Formula  Symmetry  Functional  Total (electronic + ionic) dielectric constant  expt.
MgSiAsP  Cc  r2SCAN  10.5  -
MoO3  P-1  r2SCAN  27.6  MoO3 (Pnma): static permittivity 35 (298 K)
Ba2OBr2  Ibam  r2SCAN and r2SCAN+rVV10  8.6  -
saltonseaite (K3NaMnCl6)  -  r2SCAN+U+rVV10 and HSE06  5.7  -